DFT results

When the gas-phase reaction e + PtI → I⁺ + Pt + 2e is calculated with PBE0-D3(BJ)//ωB97X-D3(BJ) (remark: not checked against measurements; includes a large, rough spin-orbit shift; a ground state's spin is unsure), the 0 K thermochemical threshold energy is 12.95 eV.
When Al on Ga's site at the intrinsic stacking fault on (111) in GaP (F-43m) (charge 0, relative to its site in the bulk) is calculated with HSE06 on r²SCAN geometries (VASP) (remark: not checked against measurements), the site energy at 0.4 Å from the fault center toward the cation face (hexagonal stacking) is -0.008 eV and the E_site (hexagonal stacking, 2.8 Å from the fault midplane toward the anion face) is -0.002 eV.
We ran ωB97M-V without VV10//ωB97X-D3(BJ) on gaseous HfI(NMe2) (name: (dimethylamido)iodohafnium) (remark: not checked against measurements) and found that its mean static electronic polarizability volume α′ is 20.4 Å³.
When CH₃N(ads) → CH₃(ads) + N(ads) on Si-terminated IrSi(011) (axes b < a < c) is calculated with rev-vdW-DF2, the length of the breaking C-N bond in the transition state is 2.04 angstrom, the rigid-slab imaginary frequency at the first-order saddle point, given as a positive number is 458 1/cm, the net Bader charge on the adsorbate in the activated complex is -1.11 e and the change in forward activation energy on including zero-point energy is -0.10 eV.
We ran LDA on r²SCAN+rVV10 geometries on a free-standing (110) film of 10 cation layers cut from rock salt (Fm-3m) AlN (bare) (remark: not checked against measurements) and found that its surface energy (mean of both faces) is 3.59 J m⁻², its formation energy E_f with respect to bulk wurtzite (P63mc) is 702.9 meV per cation, its energy of the crystal that it was cut from relative to the bulk wurtzite (P63mc) phase is 188.1 meV per cation and its absolute vacuum-level difference between the two surfaces is 0.01 eV.
When CHOH adsorbed on Ir(111) with an F precoverage of 11.6 nm⁻² (cell cross-section 1.03 nm^2) is calculated with rev-vdW-DF2, the nearest-neighbour C_ads–Ir_surf distance is 2.00 angstrom, the d(C–H) in the adsorbate is 1.10 angstrom, the d(C–O) in the adsorbate is 1.25 angstrom and the d(O–H) in the adsorbate is 1.06 angstrom.
We ran RPBE//rev-vdW-DF2 on the dissociation of adsorbed Ta(NH)F₅ to adsorbed TaF₅ and NH on N-terminated ε-TaN(101̄1) (remark: this method puts whole depositions too far uphill) and found that its ΔEr (each adsorbed species calculated separately) is -0.86 eV.
We ran ωB97X-D3(BJ) on gaseous HfCl4⁻ (doublet, anion of: hafnium tetrachloride) and found that its zero-point energy is 0.107 eV, its lowest vibrational frequency in the harmonic approximation is 61 1/cm and its maximum harmonic wavenumber ν̃_max is 328 1/cm.
We ran LC-ωPBE-D3(BJ)/SMD//B3LYP-D4 on the aqueous cleavage of the Si-O bond of Si(OH)2-O in the ring Si(OH)2O(SiH2O) (a cluster model of strained SiO2) by water (microsolvated by 3 additional waters, in pure water, associative channel) (remark: this method missed its lab check) and found that its Gibbs energy of activation at 25 °C taken as the largest increase from the reactants or any preceding minimum is 32.4 kJ/mol and its log10 k (Eyring, per bond, k in s⁻¹, 25 °C, pure water) is 7.1.
When the reaction PH3(g) + CH3* → PH2* + CH4(g) (exchange with a surface group; the molecule's H atom bonds to the surface group's C atom, and the rest of the molecule stays on the surface) at a surface Ga atom on otherwise clean GaAs(001)-c(4×4)α (a neighbouring As bears H, the dimer is the middle one of its block, 1.28 nm² cell) is calculated with transition-state theory on rev-vdW-DF2//r²SCAN+rVV10 (remark: not checked against measurements), the log10 of the reaction rate per free site in s⁻¹ from the gas at 1 Torr and 400 °C is -4.6, the log10 of the reaction rate per free site in s⁻¹ from the gas at 1 Torr and 550 °C is -3.3, the log10 of the reaction rate per free site in s⁻¹ from the gas at 1 Torr and 700 °C is -2.4, the log10 k_ads→TS (k in s⁻¹) at 400 °C is 1.9, the log10 k_ads→TS (k in s⁻¹) at 550 °C is 3.8 and the log10 k_ads→TS (k in s⁻¹) at 700 °C is 5.1.
We ran r²SCAN+rVV10 on the etch step (*C)3SiH + CH3(g) → (*C)3Si• + CH4(g) (CH3• taking H) on hydrogen-terminated 4H-SiC(0001) with one Si-H bond per top-layer Si atom (supercell cross-section 0.98 nm²) (remark: this method missed its lab check on barriers; on the hexagonally stacked one of this polytype's two terraces; semilocal DFT tends to lower or remove radicals' barriers) and found that its Ea (from the adsorbed state) is 0.15 eV, its ETS (relative to separated reactants) is 0.07 eV, its transition-state energy relative to the adsorbed products is 0.88 eV and its largest forward energy span between any two states of the reaction profile, including desorption is 0.15 eV.
When the band of the bend of OH bonded to Si (the 2nd highest in wavenumber of 3 such; one mode per cell) at the reacting site after the step O-H* + SiMe2(NMe2)2 → O-SiMe(NMe2)2* + CH4 on a-SiO₂ with 4.1 surface OH sites per nm² (supercell cross-section 1.5 nm²) is calculated with r²SCAN+rVV10 (remark: one small patch, and a learned potential made the glass; the product may have lower forms), the share of the assigned vibration in the band is 70 %.
We ran HSE06 on H_i in a-In-Zn-O (In:Zn = 1:2) (independent structural model 1 with 156 atoms) (remark: a learned potential made the glass; the activation energy is too high, to judge by measurements) and found that its activation energy for long-range migration out of the deepest trap site, charge +1 is 1.22 eV.
When hcp Ru(11-20) with one adsorbed Cl atom per cell (80 Å² surface cell) is calculated with r²SCAN + Boltzmann transport (remark: this method missed its lab check), the 1 − p, with p the Fuchs specularity parameter (0 for specular reflection) is 0.733, the surface-scattering contribution to the resistivity–thickness product per surface, thick-film limit, averaged over current directions is 5.64 μΩ cm nm, the (ρ − ρ_bulk)·d per surface of a thick film, current parallel to [0001] is 3.01 μΩ cm nm, the (ρ − ρ_bulk)·d per surface of a thick film, current parallel to [11̄00] is 8.27 μΩ cm nm, the effective diffuse-scattering area per defect is 8.3 Å² and the defect-induced increase in the resistivity-thickness product, scaled to a defect density of 1 nm⁻² is 0.64 μΩ cm nm.
When dissociative ionization of gaseous TiF₃(NH₂) by electron impact to give TiF₃ + NH₂⁺ + 2 e⁻ is calculated with PBE0-D3(BJ)//ωB97X-D3(BJ) (remark: not checked against measurements), the 0 K thermochemical threshold energy is 14.55 eV.
When polar orthorhombic (Pca21) ZrO₂ with Ca on 3.12% of the cation sites and compensating vacancies on 1.56% of the O sites (film orientation (001), biaxial strain +1%, one Zr₃₁CaO₆₃ SQS, switching path: uniform, via tetragonal) is calculated with GGA-PBEsol (remark: not checked against measurements), the polarization switching barrier is 33.4 meV per formula unit, the total energy change on polarization reversal with the dopant configuration frozen is 11.1 meV per formula unit and the spontaneous polarization Ps (half the switched charge along c) is 46.2 μC/cm2.
We ran r²SCAN on tetragonal (P42/nmc) Hf0.5Zr0.5O2 with Ca on 3.12% of the cation sites and compensating vacancies on 1.56% of the O sites (clamped to the polar phase's (111) plane at -3% biaxial strain, in its own lowest orientation, one quasi-random Zr16Hf15CaO63 cell) (remark: the same calculation in r2SCAN+rVV10 missed its lab check; the tetragonal cell is distorted, and is tetragonal only on average) and found that its energy relative to the polar orthorhombic Pca2_1 film is -30.4 meV per formula unit.
We ran ωB97M-V/SMD//B3LYP-D4 on the aqueous oxidation of the Ge-Si bond of Ge(SiH3)(OH)2-SiH3 (a cluster model of SiGe) by H2O2 with HCl (3 further explicit waters, etchant at 1 mol/L, its parts already together, multistep oxidation) (remark: this method missed its lab check) and found that its G_rel of the reactant complex (RC) at 25 °C, with the infinitely separated reactants set to zero is 1.0 kJ/mol, its Gibbs energy of the first transition state relative to the separated reactants (Si-O forms, Ge-Si breaks and 2 H transfers, 25 °C) is 80.5 kJ/mol, its Gibbs energy of the reaction intermediate referenced to the infinitely separated reactants (after bond scission, with no group in its place, 25 °C) is -2.0 kJ/mol, its Gibbs energy of the second transition state relative to the separated reactants (Ge-O forms, O-O breaks and 2 H transfers, 25 °C) is 64.8 kJ/mol and its G_rel of the product complex (25 °C, reference: infinitely separated reactants) is -446.7 kJ/mol.
We ran r²SCAN+rVV10 with HSE06 band edges + a hydrogenic model with r²SCAN's band mass on Bi on Te's site in α-GeTe (R3m) (in the growth that favours it most, with chemical potentials relative to the elements of -0.68 eV for Bi and -0.08 eV for Te) (remark: not checked against measurements) and found that its defect formation energy at the valence band maximum (q = 0) is 1.61 eV.
When gaseous TiI3 (name: titanium triiodide) is calculated with ωB97X-D3(BJ), the Hirshfeld charge of the titanium atom is 0.28 e, the Hirshfeld charge on each I atom is -0.09 e, the Hirshfeld spin on Ti is 1.03 and the spin population (Hirshfeld) of each iodine atom is -0.01.
We ran one-shot HSE06 on r²SCAN+rVV10 orbitals and geometries on a freestanding (010)-oriented ZrO₂ thin film 2 cation layers thick, cut from the ferroelectric orthorhombic Pca2_1 phase (polar c axis, coverage of 2 H₂O per 27 Å² on each face) (remark: not checked against measurements; sensitive to the arrangement of H; the k-mesh can miss a band edge) and found that its mean ionization potential (IP) of the top and bottom surfaces is 8.08 eV, its depth of the conduction band minimum below the vacuum level, averaged over both faces is 1.64 eV and its calculated electronic band gap (counting any surface states) is 6.44 eV.
When a Nᵢ center in ZnO (total magnetization (μB): 2 for q = +1, 1 for q = 0) is calculated with HISS (remark: such values missed their lab check), the emission linewidth at 0 K for hole capture by the 0 charge state is 0.52 eV.
When subsurface interstitial O under the W(110) surface (1.8 O atoms/nm², most stable site 2.15 to 4.3 Å deep) is calculated with rev-vdW-DF2, the frequency ν of the softest of the three localized O modes with the host held fixed is 389 1/cm, the ν_mid(O) (middle of 3 modes, fixed host) is 585 1/cm and the frozen-host frequency of the hardest of the three vibrational modes of the oxygen atom is 782 1/cm.
We ran HSE06 on r²SCAN geometries on a Zn atom (bonded to 5 O; 3.22 Å from the defect) at an O vacancy holding one H (charge +1; as H on metal; the missing O was bonded to 2 Ga and 1 Zn; nearest metals Ga at 1.8 Å, Zn at 2.0 Å, Ga at 2.8 Å, Zn at 3.2 Å and In at 3.3 Å) in InGaZnO₄ in the amorphous phase (remark: such values missed their lab check; a learned potential made the glass) and found that its ⁶⁷Zn quadrupolar coupling constant C_Q is -22.9 MHz.
When silicon at the coincidence-lattice interface of iridium (111) with the nitrogen-terminated (111) face of TiN (1 solute per 1.02 nm², 16:13 surface unit cell match, twist angle 13.9°, TiN strain 0.8% and 0.8%) is calculated with r²SCAN (remark: not checked against measurements; an idealized interface, with no sites tried inside the TiN), the solute segregation energy to the free TiN fracture surface relative to a substitutional site in bulk Ir (negative if bound) is -1.01 eV.
When gaseous C2F5Cl (name: chloropentafluoroethane) is calculated with CCSD(T)//ωB97X-D3(BJ) (remark: not checked against measurements), the adiabatic EA (large bond elongation in the anion) is 0.54 eV.
When a free-standing (010) film of 6 cation layers cut from polar orthorhombic (Pca21) HfO2 (polar axis c, with 1 × (3 O replaced by 2 N) on each face per 26 Å² cell) is calculated with r²SCAN+rVV10 (remark: not checked against measurements; the k-mesh can miss a band edge), the mean electron affinity χ of the two faces, referenced to the bulk conduction band minimum is 2.56 eV.
We ran RPBE on r²SCAN geometries on an Au_Cu center in tetragonal CuAl₂ (I4/mcm) (chemical potentials bounded by the elemental phases or spontaneous vacancy formation, competing compounds not considered) (remark: not checked against measurements) and found that its solution energy of Au under Cu-rich conditions, relative to bulk Au is -0.11 eV and its solution energy of Au under Al-rich conditions, relative to bulk Au is -0.56 eV.
When La6Pd13Zn4 (Im-3m) (r2SCAN structure) is calculated with r²SCAN, the Fermi velocity averaged over the Fermi surface is 3.88 ×10⁵ m/s.
When the polar dissociation of an isolated FeBr(CO)₃ molecule to FeBr(CO)₂⁻ and CO⁺ by electron impact is calculated with r²SCAN-D4//ωB97X-D3(BJ) (remark: not checked against measurements; the double hybrid and the other functionals disagree; a ground state's spin is unsure), the 0 K thermochemical threshold energy is 12.59 eV.
We ran PBE0-D3(BJ) on the gas-phase reaction Si(SiMe3)F3 → SiF3 + SiMe3 and found that its Si-Si distance to the leaving ligand in the reactant is 2.338 Å, its total WMBO to the leaving ligand is 0.87, its relaxed bond force constant k_relaxed for the bond that dissociates is 171 N/m, its net Bader charge on the leaving group in the reactant is 0.61 e and its De to unrelaxed fragments is 360 kJ/mol.
When 41.7 cation% Sc-doped layered hexagonal AlN (buckling suppressed, dopants filling complete columns parallel to c) (Al₂₈Sc₂₀N₄₈ supercell, zero stress) is calculated with r²SCAN+rVV10, the average Bader charge of Al is 2.51 e, the average Bader charge of Sc is 1.89 e and the average Bader charge of N is -2.25 e.